GeSi2O6 (C222, orthorhombic), +3% uniaxial strain along [001], other dimensions held; DFT-LDA; energy relative to the unstrained cell: 6.381 meV/atom; uniaxial stress, positive in tension: 5.100 GPa
Heusler Co2MnGa (Fm-3m, cubic); r2SCAN meta-GGA; density of states within about 0.2 eV of the Fermi level: 0.647 states/eV per atom; mean Fermi velocity: 2.363 10⁵ m/s; spin polarisation near the Fermi level: 18.74 %; shear modulus (Hill average): 101.7 GPa; Young's modulus (Hill average): 258.5 GPa; elastic constant C11: 258.4 GPa
In2Al2NAs3 (Pm, monoclinic); SCAN; density of states within about 0.2 eV of the Fermi level: 0.071 states/eV per atom
rocksalt ZrC (Fm-3m, cubic); DFT-LDA; density of states within about 0.2 eV of the Fermi level: 0.151 states/eV per atom; mean Fermi velocity: 5.629 10⁵ m/s